Calculated properties

- O interstitial at the 180° ferroelectric domain wall on (100) in Pca2₁-HfO2, with the tetragonal pattern reversed and the polar layers in register, charge -2, defect at (0, 0, 0.5) of the non-polar parent's cell, one defect per 51 Å² of wall: LDA on r2SCAN+rVV10 geometries (remark: not checked against measurements; the interstitial leaves its cage as the wall passes; the defect changes its form as the wall passes; a layer can be half reversed, so the wall's places are only nominal; the extra O can hold its layer partly reversed; the wall slides freely from some places; uncorrected for its images' field, which can attract the wall) binding energy to the wall (positive if they attract) 0.388 eV